First-principles data

crystal & space group & system & method & conduction band minimum below the vacuum level [eV] \\
\hline
thenardite (Na$_{2}$SO$_{4}$) & Fddd & (010) slab, 12.2 Å thin film & rSCAN & 1.71 \\
ZnWO$_{4}$ (001) surface & P2/c & 10.0 Å thin film & GGA-PBE & 4.52 \\